compound, space group, case, functional, remark, result
ordered Hf0.5Zr0.5O2, No. 7, "Y_Zr-V_O associate, polar orthorhombic phase, Hf and Zr in alternate (001) planes, charge +1, on the O site with 2 Zr at 2.04 to 2.16 Å and 1 Hf at 2.13 Å, atom: Y with 7 O at 2.18 to 2.87 Å, part of the defect", r²SCAN ΔSCF, "such values missed their lab check, which had only other elements", Y 3d core-level binding energy shift relative to substitutional Y on the Hf site in charge state -1 0.88 eV; initial-state contribution to the Y 3d core-level shift relative to substitutional Y on the Hf site in charge state -1 0.95 eV; core-hole screening contribution to the Y 3d binding-energy shift with respect to substitutional Y_Hf with charge -1 -0.07 eV
reaction Co(CH3CH(CH2)CH3)(tmeda)Cl* + H* → Co(tmeda)Cl* + CH3CH(CH3)CH3* on Al/Co-terminated CoAl(110), -, tmeda: tetramethylethylenediamine, rev-vdW-DF2, "this method missed its lab check; a bond is so stretched that an adsorbate may be little more than its pieces; the barrier may be far too high, as the path may not begin at the reactant's lowest pose; the path may not begin at the reactant's pose; further bonds break past the saddle", E_a relative to separately adsorbed reactants 1.06 eV
"bare NiSi (010) substrate (Pnma axes, b < a, c)", -, "surface Si atom (bonded to 4 Ni and Si, and to F of the adsorbate; 0.1 Å above the adsorbate-free surface's top heavy atom; one of 2 alike) beside reacted F2 (split into 2 × F (on Si)), 0.89 nm⁻² coverage", r²SCAN+rVV10, "the thin slab distorts; the surface is metastable, as it has a lower form; other products may be lower", minimum Si–Ni bond length 2.26 Å; longest Si–Ni bond length 2.44 Å; r(Si-Si) 2.48 Å; interatomic distance of the Si-F bond (substrate to adsorbate) 1.60 Å
InGaZnO4, No. 10, "Si_Ga-O_i associate, Ga and Zn ordered in rows, charge 0, spin 1/2, about C1 symmetry, nucleus: In with 6 O at 2.14 to 2.26 Å, 3.59 Å from the atom with the most spin", PBEsol on HSE06 geometries, this charge is never the stable one; the isotropic part lacks core polarization, isotropic hyperfine coupling constant a_iso for ¹¹⁵In 1.98 MHz; b(¹¹⁵In) (A∥ = a + 2b) 0.34 MHz
Al3Ir, P63/mmc, r2SCAN structure, PBEsol + Boltzmann transport with a constant mean free path, the same calculation in r2SCAN missed its lab check; a component's sign depends on the scattering that is assumed, "normal Hall coefficient at 295 K (low field along a, negative for n-type conduction) -1.14 ×10⁻¹⁰ m³/C; low-field ordinary Hall coeff. (295 K, B ∥ c, n-type negative) 11.9 ×10⁻¹⁰ m³/C; directionally averaged low-field Hall coefficient R_0 at T = 295 K 3.19 ×10⁻¹⁰ m³/C"
the sublimation In2(dmap)2(Me)4(s) → In2(dmap)2(Me)4(g), -, "molecular crystal, space group P21/c, 4 formula units per primitive cell, an ordered model of a disordered crystal", r²SCAN+rVV10//rev-vdW-DF2, the same calculation in rev-vdW-DF2 missed its lab check on differences between like compounds, static sublimation energy without vibrational contributions 130.5 kJ/mol; ΔH_sub(298 K) estimated as ΔE_static − 2RT 125.6 kJ/mol
the reaction Si3H8* → SiH3SiH2SiH2* + H* on Si-terminated tetragonal MoSi2(112), -, -, rev-vdW-DF2, this method missed its lab check, activation energy (E_a) relative to the adsorbed reactant state 0.30 eV; transition-state energy relative to the gas-phase reactant -0.24 eV
B2 NiAl, -, r2SCAN lattice parameters and atomic positions, PBEsol + Boltzmann transport with a constant mean free path, the same calculation in r2SCAN missed its lab check, Hall carrier concentration n_H at 295 K (from the magnitude of the mean R_H) 10.8 ×10²² cm⁻³; carrier Hall mobility normalised to a mean free path of 1 nm at 295 K 0.800 cm2/V·s